First-principles data

r2SCAN-D4//ωB97X-D3(BJ) gives the gas-phase dissociative ionization e⁻ + GaMe2Cl → GaMe2 + Cl⁺ + 2 e⁻ (remark: not checked against measurements) a thermochemical threshold at 0 K of 17.72 eV.
PBE0-D3(BJ)//ωB97X-D3(BJ) predicts that the gas-phase dissociative electron attachment e⁻ + Rh(EtCp)(C2H4)2 → Rh(C2H4)2 + EtCp⁻ (remark: not checked against measurements) has a thermochemical threshold at 0 K of 1.74 eV.
ωB97M-V//ωB97X-D3(BJ) gives the gas-phase dissociative ionization e⁻ + SiMe3(O2CH) → SiMe3 + O2CH⁺ (rearranged) + 2 e⁻ (remark: not checked against measurements) a thermochemical threshold at 0 K of 12.95 eV.
PBE0-D3(BJ)//ωB97X-D3(BJ) predicts that the gas-phase dissociative ionization e⁻ + AlMe2(SiCl3) → AlMe(SiCl3)⁺ + CH3 + 2 e⁻ (remark: not checked against measurements) has a thermochemical threshold at 0 K of 10.03 eV.
PBE0-D3(BJ)//ωB97X-D3(BJ) gives the gas-phase ion-pair formation e⁻ + TaCl4(NEtMe) → TaCl4⁻ + NEtMe⁺ (rearranged) + e⁻ (remark: not checked against measurements; a ground state's spin is unsure) a thermochemical threshold at 0 K of 6.67 eV.
r2SCAN-D4//ωB97X-D3(BJ) gives the gas-phase dissociative ionization e⁻ + Ge(NMe2)3 → Ge(NMe2)2 + NMe2⁺ + 2 e⁻ (remark: not checked against measurements; a ground state's spin is unsure; the ion is taken intact, though it has a lower isomer) a thermochemical threshold at 0 K of 9.65 eV.
r2SCAN-D4//ωB97X-D3(BJ) predicts that gas-phase negative ion formation via e⁻ + IrHF3 → IrHF2 + F⁻ (remark: not checked against measurements) has a thermochemical threshold at 0 K of -0.26 eV.
r2SCAN-D4//ωB97X-D3(BJ) predicts that the gas-phase dissociative ionization e⁻ + CH2OH → HCHO + H⁺ + 2 e⁻ (parent molecule: hydroxymethyl radical) (remark: not checked against measurements) has a thermochemical threshold at 0 K of 15.03 eV.
r2SCAN-D4//ωB97X-D3(BJ) predicts that formation of the PF3⁺ fragment ion via e⁻ + Pd(PF3) → Pd + PF3⁺ + 2e⁻ in the gas phase (remark: not checked against measurements) has a thermochemical threshold at 0 K of 13.47 eV.
ωB97M-V//ωB97X-D3(BJ) gives gas-phase negative ion formation via e⁻ + BHI2 → BHI + I⁻ (remark: not checked against measurements) a thermochemical threshold at 0 K of 0.59 eV.
r2SCAN-D4//ωB97X-D3(BJ) gives the reaction SiF3(O2CH)(g) + e⁻ → SiF3⁻(g) + O2CH(g) (remark: not checked against measurements) a thermochemical threshold at 0 K of 2.82 eV.
r2SCAN-D4//ωB97X-D3(BJ) gives the gas-phase dissociative electron attachment e⁻ + LaEtCl2 → LaEtCl + Cl⁻ (remark: not checked against measurements) a thermochemical threshold at 0 K of 1.75 eV.